Simulation summary

Mg4Cu2In5 (P2/m)
functional: r2SCAN
electric field gradient V_zz at Cu: -2.77 ×10²¹ V/m²
copper electric field gradient (EFG) asymmetry parameter: 0.97
Cu NQCC (absolute value): 14.7 MHz
highest nuclear quadrupole resonance frequency of copper: 8.43 MHz

Tl2VIBr5 (Imm2)
functional: r²SCAN+U+rVV10
c-axis hole mass m_h,c: 0.76 m_e
a-axis hole mass m_h,a: 0.88 m_e
m_h* along b: 0.97 m_e

cubic RbSrCl3
functional: r²SCAN+rVV10
mean atoms-in-molecules (AIM) basin volume for Rb: 35.0 Å^3
mean atoms-in-molecules (AIM) basin volume for Sr: 17.6 Å^3
mean atoms-in-molecules (AIM) basin volume for Cl: 39.9 Å^3

tetragonal CaRh4P3 (No. 123)
functional: r2SCAN
optical reflectivity R at 450 nm: 45 %
optical reflectivity R at 550 nm: 55 %
optical reflectivity R at 633 nm: 52 %
optical reflectivity R at 650 nm: 53 %

SrAu10In (Pmmm)
functional: r2SCAN
optical reflectivity R at 450 nm: 51 %
optical reflectivity R at 550 nm: 58 %
optical reflectivity R at 633 nm: 64 %
optical reflectivity R at 650 nm: 64 %

tetragonal CaScAs (No. 139)
functional: r2SCAN
Sc NQCC (absolute value): 21.0 MHz
highest nuclear quadrupole resonance frequency of scandium: 4.38 MHz
electric field gradient V_zz at As: -0.87 ×10²¹ V/m²
arsenic electric field gradient (EFG) asymmetry parameter: 0.00
As NQCC (absolute value): 6.52 MHz
highest nuclear quadrupole resonance frequency of arsenic: 3.26 MHz

triclinic C20H20N2O8Zn (No. 2)
functional: r²SCAN+rVV10
mean atoms-in-molecules (AIM) basin volume for N: 13.4 Å^3
mean atoms-in-molecules (AIM) basin volume for H: 5.0 Å^3
mean atoms-in-molecules (AIM) basin volume for Zn: 9.0 Å^3
mean atoms-in-molecules (AIM) basin volume for C: 9.3 Å^3
mean atoms-in-molecules (AIM) basin volume for O: 15.3 Å^3

monoclinic K2MoAs2O9 (No. 14)
functional: r2SCAN
mean atoms-in-molecules (AIM) charge on K: 0.90 e
mean atoms-in-molecules (AIM) charge on Mo: 2.83 e
mean atoms-in-molecules (AIM) charge on As: 2.80 e
mean atoms-in-molecules (AIM) charge on O: -1.14 e